Simulation summary

When BaSr3Mg2As4 [Cm] (+0.75% uniaxial strain along [001]) is calculated with PET-OMat-S (machine-learned potential), the volume is 30.5 Å³/atom.
When CaSrNI [P-3m1] is calculated with rev-vdW-DF2, the theoretical smallest direct gap is 2.038 eV.